Compound & Symmetry & Case & Theory & Remark & Result & experimental value \\
\hline
BiFeLa2O6 & R-3 & - & DFT (PBEsol) & - & net moment 0.5 μB/atom & - \\
As2SeTe2 & R-3m & - & PBE+D3(BJ) & doubtful: the gap is so narrow that the bands may be inverted & hole mass (harmonic mean over directions) 0.096 m_e & - \\
As2S3 (arsenious sulfide) & C2/m & - & HSE06 hybrid DFT & - & calculated smallest direct gap 1.577 eV & As2S3 (phase not stated): smallest direct gap = 2.8 eV (single crystal, absorption) \\
MgSnN2 (magnesium tin nitride) & R3m & - & PBE+D3 & without LO-TO splitting & top optical phonon 639 cm-1 & - \\
Ba2LaNbO6 & Fm-3m & on the lattice of Ba2LuNbO6 & MACE-MPA-0 (machine-learned potential) & - & longitudinal speed of sound in a polycrystal 6.610 km/s; transverse speed of sound in a polycrystal 3.150 km/s; elastic Debye temperature 426.8 K & - \\
GaIn3Se4 & I-42m & using the In3GaTe4 cell parameters & DFT-LDA & - & calculated smallest direct gap 0.154 eV & - \\
CoMn7Na4O16 & P2/m & - & PBE+U & - & largest spin moment on one atom 3.950 μB & - \\
ScTl3C3 & P63/mmc & - & DFT (PBE) & - & density 9.329 g/cm³; mean distance to the nearest neighbour 2.374 Å; lattice constant a 3.757 Å; lattice constant c 20.22 Å; mean distance from the Tl site to its first shell of neighbours 2.423 Å & - \\
AsGa4P2Sb & Pmm2 & (100)-plane biaxial strain: +2% & DFT (PBE) & - & volume 24 Å³/atom & - \\
PtCo3Si4 & P4mm & - & DFT (PBEsol) & - & net moment 0.1 μB/atom & - \\
CdI2-type magnesium dibromide & - & biaxially strained by +1% in the (0001) plane, cell otherwise fixed & PBE+D3(BJ) & - & calculated band gap 4.3 eV & unstrained MgBr2 (P-3m1): band gap = 8.2 eV \\
CsMgCl3 (caesium magnesium chloride) & R-3m & - & PW91 & - & hole mass (harmonic mean over directions) 1.662 m_e & - \\